Calculated properties

ZrSSe, sheet by revPBE (remark: doubtful) → EA 5.6 eV
B$_{2}$NP in R3m by SevenNet-0 (machine-learned potential) → G$_{VRH}$ 77.67 GPa, VRH Young's modulus 211.1 GPa, elastic constant C$_{11}$ 378.8 GPa, elastic constant C$_{12}$ 298.4 GPa, elastic constant C$_{13}$ 96.74 GPa, elastic constant C$_{33}$ 504.2 GPa
SnGe$_{2}$Te$_{3}$ in P3m1 by PBEsol → a-axis length 4.240 Å, c-axis lattice parameter 10.67 Å, calculated density 6.466 g/cm3, average distance from each atom to its closest neighbor 2.908 Å
anatase (titania) by HSEsol → computed band gap 3.5 eV; vs experiment: band gap = 3.21 eV (anatase)
Ge$_{3}$Hf$_{3}$N$_{8}$ in Imm2 by mBJ → effective mass of electrons 0.27 mₑ
NbOTe in Pmn21, at 20 GPa by WC → DOS within ~0.2 eV of E$_{F}$ 0.528 states/eV per atom
SrYCo$_{4}$C$_{4}$ in F222 by revPBE → formation energy -0.1 eV/atom
VW$_{2}$MoS$_{8}$ in P3m1 by TPSS (remark: doubtful: it includes the strain energy of another functional's geometry) → formation energy -0.8 eV/atom